DFT-r2SCAN run on ordered Mg₀.₄Hg₀.₆S (space group I-4m2) finished: conduction-band effective mass = 0.15 m_0